First-principles data

* PuOs<sub>2</sub>Ge<sub>2</sub> (I4/mmm): GGA-PBEsol electronic DOS in a window of about ±0.2 eV centered on the Fermi energy 2.008 states/eV per atom, spin polarisation in the vicinity of the Fermi level 72.76 %, largest atomic spin magnetic moment 5.036 Bohr magnetons
* Co<sub>7</sub>In (Fm-3m): TASK net spin moment 1.60 Bohr magnetons per atom
* CsBaP (P4/nmm): r²SCAN (remark: doubtful) harmonic mean of the directional hole effective masses 1.140 mₑ
* trifluorophosphine (PF<sub>3</sub>) (Ama2), ε<sub>biax</sub> = +0.75% in the (100) plane: HSE06+D3 V/N 18.4 Å³ per atom
* Zr<sub>3</sub>Rh<sub>2</sub>PdAlIn<sub>2</sub> (Amm2), ε<sub>biax</sub> = -2% in the (001) plane: r²SCAN (remark: doubtful) ΔE vs. the undeformed cell 9.622 meV/atom
* Sr<sub>3</sub>Ga<sub>2</sub>O<sub>6</sub> (R-3c): MACE-MPA-0 (machine-learned potential) formation energy per atom -2.47 eV atom⁻¹
* Cd<sub>3</sub>GeO<sub>4</sub> (P1): SevenNet-0 (machine-learned potential) V/N 17.3 Å³ per atom
* zircon lutetium orthovanadate, uniaxial [110] strain of +1%: r²SCAN CBM effective mass 1.18 mₑ
* HfTiCoIn (P4mm): PBEsol+DMFT largest lasting magnetic moment of any d shell in the paramagnetic regime 0.441 Bohr magnetons, largest instantaneous d-electron local moment 1.648 Bohr magnetons, m*/m<sub>band</sub> 1.375
* Nb<sub>2</sub>Ga<sub>3</sub> (Cmcm): GGA-PBEsol formation energy per atom -0.18 eV atom⁻¹
* Zr4HfVN6 (C2/m): r²SCAN Debye temperature Θ<sub>D</sub> from the average sound velocity 484.6 K
* Ba2MgSeO6 (Fm-3m), +2.4% biaxial strain in the (001) plane: r²SCAN V/N 13.0 Å³ per atom
* gamma-gallium(II) selenide (R3m), uniaxial [1-100] strain of +0.8%: HSE06+D3 a-axis lattice constant 3.780 Å, cell parameter along the c axis 24.45 Å, theoretical density 4.920 g cm⁻³, average nearest-neighbor distance 2.454 Å, shortest Se–neighbor distance in the first coordination shell 2.459 Å, longest Se bond length in the first coordination shell 2.465 Å; vs lab value: unstrained GaSe (hexagonal, P63/mmc): density = 5.03 g/cm³; unstrained GaSe (rhombohedral, 12 atoms per hexagonal cell, R3m): a = 3.75, c = 23.91 Å (Se-rich, 52 to 53.5 at.% Se)
* Na<sub>2</sub>TlNbO<sub>4</sub> (I-42m): optB86b-vdW CBM effective mass 0.67 mₑ
* SrCF (C2/m), ε<sub>biax</sub> = -4.5% in the (001) plane: HSE V/N 17.0 Å³ per atom
* ScGaMgO<sub>4</sub> (R3m): LDA formation energy per atom -2.95 eV atom⁻¹